Computed values

amorphous-phase Hf2Si2O5N2, reaction Hf-O + HF → Hf-F + H-O of one molecule with one Hf-O bond, at one 1.89 Å bond picked as typical, with the attacked Hf bonded to 3 O and 2 N, and the leaving O to 1 Si and 1 Hf at an angle of 157° to the bond, in the product by r²SCAN+rVV10 (remark: a learned potential made the glass; the attacked bond doesn't fully break) => Bader charge of the attacked Hf 2.57 e, Bader charge of the leaving O -1.44 e, Bader charge of the molecule's F -0.75 e, Bader charge of the transferred H 0.68 e
amorphous HfO2, reaction Hf-O + H2O → Hf-OH + H-O of one molecule with one Hf-O bond, at one 2.08 Å bond picked for a low transition state, with the attacked Hf bonded to 6 O, and the leaving O to 3 Hf at angles of 106° and 147° to the bond, at the transition state by r²SCAN+rVV10 (remark: a learned potential made the glass; other bonds change too; the attacked bond doesn't fully break) => Bader charge of the attacked Hf 2.66 e, Bader charge of the leaving O -1.34 e, Bader charge of the molecule's O -1.32 e, Bader charge of the transferred H 0.64 e
amorphous-phase HfSiO4, reaction Hf-O + NH3 → Hf-NH2 + H-O of one molecule with one Hf-O bond, unreacted host alone, at one 1.93 Å bond selected for a low saddle-point energy, between the attacked Hf (bonded to 6 O) and the leaving O (bonded to 2 Hf, bond angle 144°) by r²SCAN+rVV10 (remark: a learned potential made the glass) => Bader charge of the attacked Hf 2.61 e, Bader charge of the leaving O -1.23 e